Mg6Se5O (No. 157)
functional: DFT-HSE06
remark: doubtful: it includes the strain energy of another functional's geometry
alloy formation enthalpy from the P63mc parent compounds MgSe and MgO: 61.27 meV atom⁻¹